compound, space group, system, functional, work function [eV]
WMo4Ge10, Fmmm, "(001) surface, 11.7 Å film", r2SCAN meta-GGA, 4.26